Calculated properties

With DFT-r2SCAN, we obtain for Ba4CaSb3O12 (Im-3m) a field gradient's asymmetry (Sb) of 0.00, a quadrupole coupling size (Sb) of 326 MHz and a highest NQR line (Sb) of 97.8 MHz.

With DFT-r2SCAN, we obtain for NiV2S4 (Fd-3m) a field gradient's asymmetry (S) of 0.00, a quadrupole coupling size (S) of 2.98 MHz and a highest NQR line (S) of 1.49 MHz.

Calculations on the 99Ru Mössbauer spectrum of Hf₂Co₃Ru (P6₃/mmc) with DFT-r2SCAN yield a field gradient's asymmetry (Ru) of 0.00.

With r2SCAN+rVV10, we obtain for LaYBiAs (R3m) a field gradient's asymmetry (Bi) of 0.00, a quadrupole coupling size (Bi) of 7.48 MHz, a highest NQR line (Bi) of 1.25 MHz, a field gradient Vzz (As) of -1.09 ×10²¹ V/m², a field gradient's asymmetry (As) of 0.00 and a quadrupole coupling size (As) of 8.16 MHz.